Calculated properties

Within PBEsol, Y2C3N6 (space group C2/m) is found to have a calculated E_gap of 2.36 eV.

Within PBEsol, CdAgRbSe2 (space group I-4m2) is found to have a formation energy per atom of -0.65 eV atom⁻¹.

V2Ru3Ge2 (space group R3m) was studied in TM, where its density of states within about 0.4 eV of the Fermi energy equals 0.275 states/eV per atom.

Within HSE06, Ga4Au2ReFe (space group Pmm2) (superlattice, 1/1 stacking) is found to have a density of states within about 0.4 eV of the Fermi energy of 0.268 states/eV per atom, a spin polarization near the Fermi level of 2.99 % and a maximum local spin moment of 3.004 Bohr magnetons.

WTaS4 (space group R3m) (superlattice, 1/1 stacking) was studied in OFR2, where its density of states within about 0.4 eV of the Fermi energy equals 0.342 states/eV per atom.

PtNiMo2 (space group Pmm2) (superlattice, 1/1 stacking) was studied in HSE06, where its formation energy per atom equals -0.11 eV atom⁻¹.

TaCoNiAl (space group P3m1) (3 + 3 superlattice) was studied in r2SCAN, where its incompressibility equals 207 GPa.

Within r2SCAN, VNbAl2O8 (space group F-43m) (superlattice, 1/1 stacking) is found to have a formation energy per atom of -2.82 eV atom⁻¹.

Within PET-OMat-S (machine-learned potential), ZnCo2Si (space group P4/mmm) is found to have a G_Hill of 85.57 GPa, a VRH-averaged elastic modulus E of 221.6 GPa, a stiffness matrix element C11 of 295.8 GPa, a stiffness matrix element C12 of 116.3 GPa, a stiffness matrix element C13 of 148.8 GPa and a stiffness matrix element C33 of 211.3 GPa.

ordered ZnSe0.5S0.5 (space group P4/nmm) (superlattice, 2/2 stacking) was studied in r2SCAN, where its atomic volume equals 17.6 A^3/atom.

CuCo3 (space group Imm2) was studied in MACE-MPA-0 (machine-learned potential), where its Debye temperature from elastic wave velocities equals 437.4 K.

Al2Ni (space group Fm-3m) was studied in MACE-MPA-0 (machine-learned potential), where its aggregate compressional wave velocity VP equals 6.562 km/s, its S-wave velocity of the polycrystalline material equals 3.546 km/s and its Debye temperature from elastic wave velocities equals 475.6 K.